Computed values

[rev-vdW-DF2] TaCl5 adsorbed on bare θ-TaN(0001), ending in Ta, coverage 1.12 per nm², intact (remark: partly dissociated, with a bond stretched by over 18%; the surface is metastable, as it has a lower form; at best metastable, as a reacted form is lower in r2SCAN+rVV10): nearest adsorbate Ta–surface Ta bond distance = 2.76 Å